Compound & Space group & Functional & Debye temperature (elastic) [K] \\
\hline
rhombohedral AgAu$_3$Al$_4$O$_8$ & R$\bar{3}$m, no. 166 & PBEsol & 437.3 \\